Calculated properties

PET-OMAD-S+D3(BJ) (machine-learned potential) run on rhombohedral AlInGa2S6 (#146), neutral missing S atom (site 2 of 2), 30-atom cell, chemical potentials of the pure elements finished: formation energy = 2.66 eV
DFT (LDA) run on aluminium arsenide (AlAs), neutral antisite As on the Al sublattice, 32-atom simulation cell, As-rich chemical potentials (remark: doubtful: it includes the strain energy of another functional's geometry) finished: formation energy = 1.32 eV
DFT (PBEsol) run on trigonal Zr4Al2CN (#164), neutral antisite Zr on the Al sublattice, 32-atom cell, chemical potentials of the pure elements finished: formation energy = 1.17 eV
PET-OMAD-S (machine-learned potential) run on monoclinic Sc5Ta5Ge6 (#6), neutral missing Ge atom (site 1 of 6), 32-atom cell, chemical potentials of the pure elements finished: formation energy = 3.39 eV